Within r2SCAN+rVV10, antifluorite Rb2Te is found to have a formation enthalpy of -1.19 eV/atom.
ZnIn2Te4 (space group I-4) was studied in r2SCAN+rVV10, where its formation enthalpy equals -0.47 eV/atom.
Within r2SCAN+U, CrVO3 (space group R3c) is found to have a formation enthalpy of -2.44 eV/atom.
Within DFT-r2SCAN, D019 Mn3Ga is found to have a formation enthalpy of -0.15 eV/atom.